Computed values

Formula & Space group & Case & Theory & Calculated band gap [eV] \\
\hline
Ta$_{2}$WGe$_{3}$Si$_{3}$ (001) & C2, no. 5 & 6.6 Å thick film & HSE06 hybrid DFT & 0.00 \\